Task: estimate the DFT (LDA) result for SrRuO3 in Cmcm.
Answer: energy relative to the I4/mcm structure 19.81 meV/atom

Task: estimate the PET-OMAD-S (machine-learned potential) result for TlSe (thallium monoselenide) in P63/mmc (from an initial WZ structure).
Answer: energy relative to the I4/mcm structure 64.22 meV/atom

Task: estimate the DFT-PBE result for LaAlO3 (lanthanum aluminium oxide) in P63/mmc.
Answer: energy relative to the I4/mcm structure 219.4 meV/atom

Q: What does SevenNet-0 (machine-learned potential) give for cubic perovskite lanthanum scandium oxide in Pm-3m?
A: The energy relative to the I4/mcm structure is 142.0 meV/atom.

Q: What does DFT-r2SCAN give for TlAlH4 in C2/c (remark: doubtful: it includes the strain energy of another functional's geometry)?
A: The energy relative to the I4/mcm structure is -15.19 meV/atom.

Task: estimate the revTPSS result for InSe (indium(II) selenide) in P63/mmc (remark: doubtful: it includes the strain energy of another functional's geometry).
Answer: energy relative to the I4/mcm structure 37.29 meV/atom

Task: estimate the DFT (LDA) result for cubic CsPbBr3 in Pm-3m (remark: doubtful).
Answer: energy relative to the I4/mcm structure 34.07 meV/atom

Task: estimate the DFT (LDA) result for TlAlF4 in C2/c.
Answer: energy relative to the I4/mcm structure -4.00 meV/atom

Q: What does DFT-PBE give for InTe in Pm-3m (remark: doubtful: it includes the strain energy of another functional's geometry)?
A: The energy relative to the I4/mcm structure is 199.7 meV/atom.

Task: estimate the DFT-PBE result for cubic perovskite strontium hafnium oxide.
Answer: energy relative to the I4/mcm structure 26.36 meV/atom

Q: What does revPBE give for MnSi2 (manganese disilicide) in I4/mmm (remark: doubtful: it includes the strain energy of another functional's geometry)?
A: The energy relative to the I4/mcm structure is -80.79 meV/atom.

Q: What does DFT-PBEsol give for YAH (yttrium monoaluminate)?
A: The energy relative to the I4/mcm structure is 87.82 meV/atom.

Q: What does DFT-PBEsol give for SrSnO3 (strontium tin oxide) in Imma (remark: doubtful: it includes the strain energy of another functional's geometry)?
A: The energy relative to the I4/mcm structure is -4.71 meV/atom.

Q: What does MACE-MPA-0 (machine-learned potential) give for SrTaNO2 in Ama2?
A: The energy relative to the I4/mcm structure is -49.99 meV/atom.

Task: estimate the MACE-MPA-0 (machine-learned potential) result for fluorite-type Al2Cu.
Answer: energy relative to the I4/mcm structure -27.29 meV/atom